Simulation summary

compound, case, theory, remark, Arrhenius activation energy of the reaction from the adsorbed state (250 °C) [eV], log10 of the prefactor of the reaction from the adsorbed state in s⁻¹ (250 °C), log10 of the rate constant of the reaction from the adsorbed state in s⁻¹ (250 °C), log10 of the reverse rate constant in s⁻¹ (250 °C), log10 of the reaction probability per collision (250 °C)
clean Cu(111) surface, "reaction [C2H5S]* + Hf(NMe2)4 → NMe2* + [C2H5S]Hf(NMe2)3 (Hf(NMe2)4 = tetrakis(dimethylamido)hafnium) at a full inhibitor layer of ethanethiol (bound by EtSH → C2H5S* + ½ H2; 6.1 per nm²), supercell area 1.48 nm², p_gas = 10 Pa", transition-state theory on r²SCAN+rVV10, "not checked against measurements; a higher saddle may lie on the way; a surface atom is drawn up, over an unknown barrier; an inhibitor lifts off the surface, over an unknown barrier; from a constrained structure, not a true saddle; includes a rearrangement of the surface; the top may be a constrained point on the way into the layer; with estimated vibrations", 3.05, 9.9, -19.5, 5.0, -34.8